K4ZnAs2 (R-3m, No. 166) by GGA-PBEsol (remark: doubtful) → orientationally averaged effective hole mass (harmonic average) 2.130 m₀
Mg3CdZn2Se6 (P3m1) by r²SCAN+D4 → orientationally averaged effective hole mass (harmonic average) 0.516 m₀
Li2TaNbO6 (C2/m, No. 12), -1.2% [100] uniaxial strain by GGA-PBEsol → orientationally averaged effective hole mass (harmonic average) 1.440 m₀, strain energy Es 1.111 meV per atom, uniaxial normal stress (compression negative) -2.117 GPa
ScNbO4 (P-4m2) by GGA-PBEsol → orientationally averaged effective hole mass (harmonic average) 1.335 m₀
TiSi3C4 (P3m1, No. 156) by GGA-PBEsol → orientationally averaged effective hole mass (harmonic average) 0.619 m₀
Ba2SrTi3O9 (Cmmm, No. 65), +2.4% [100] uniaxial strain, lateral dimensions fixed by GGA-PBEsol → orientationally averaged effective hole mass (harmonic average) 1.174 m₀, strain energy Es 6.744 meV per atom, uniaxial normal stress (compression negative) 7.557 GPa
GaAl5N6 (P31m, No. 157) by PBEsol+D3 → orientationally averaged effective hole mass (harmonic average) 0.633 m₀
InSc3O6 (Pm, No. 6), at a pressure of 4 GPa by GGA-PBE (remark: doubtful) → orientationally averaged effective hole mass (harmonic average) 1.325 m₀
lithium formate monohydrate (LiCH3O3) by PBE+D3(BJ) (remark: doubtful) → orientationally averaged effective hole mass (harmonic average) 5.616 m₀
gamma-GaSe (R3m, No. 160), ε_biax = +1.2% in the (0001) plane by rev-vdW-DF2 → orientationally averaged effective hole mass (harmonic average) 0.132 m₀, strain energy Es 2.108 meV per atom, ⟨σ∥⟩ (tension positive) 1.215 GPa; vs experiment: GaSe (phase not stated): hole mass 0.5 m_e (density-of-states, approximate value, p-type, Hall constant)
Sn2BiNbO6 (Amm2, No. 38) by r²SCAN+rVV10 → orientationally averaged effective hole mass (harmonic average) 0.760 m₀
ordered Mg0.25Zn0.75O (P3m1, No. 156), ε_biax = +3% in the (0001) plane by GGA-PBE → orientationally averaged effective hole mass (harmonic average) 0.841 m₀, strain energy Es 13.22 meV per atom, ⟨σ∥⟩ (tension positive) 5.548 GPa